Computed values

formula, system, functional, remark, result
"F/NH-terminated β-Si₃N₄(0001) (6.0 F/nm², 6.0 NH/nm²)", "etch step (*N)2(*NH)SiF + H2O(g) → (*N)2SiF(OH)···*NH2 (H2O adding across the Si-N back bond (to *NH)), 1.50 nm² cell", HSE06-D3(BJ)//r²SCAN+rVV10, one edge is a state of the slab's back, "calculated gap between the highest occupied and lowest unoccupied levels of the thin slab before reaction, including surface states 5.01 eV; vacuum-aligned HOMO level of the starting slab -6.91 eV; slab conduction band minimum (CBM) including surface states, relative to vacuum, before reaction -1.90 eV; calculated thin-slab bandgap (transition state, surface states included) 5.02 eV; calculated bandgap of the thin slab with surface states in the adsorbed-product configuration 5.01 eV"
"dissociative electron ionisation of an isolated CF₃CF=CH₂ molecule into CH₂CFCF₂⁺, atomic fluorine and 2 outgoing electrons", "parent molecule: 2,3,3,3-tetrafluoropropene", r²SCAN-D4//ωB97X-D3(BJ), -, "Eth (thermochemical, 0 K) 12.90 eV"
low quartz (O₂Si), "C_Si-Hᵢ complex, charge -1, C1 symmetry, local vibrational mode: the 4th highest of 6, in a phonon gap", r2SCAN, "its lab check passed, but had no case like this", ν_harm 1016 cm⁻¹; harmonic vibrational wavenumber after ¹²C → ¹³C isotopic substitution of the defect's C 1005 cm⁻¹
gas-phase reaction Ta(vinyl)Cl4 → TaHCl4 + C2H2, -, ωB97M(2)//PBE0-D3(BJ), not checked against measurements; the saddle lies below the separated products, "ΔH‡ (298 K), one step 164.3 kJ mol⁻¹"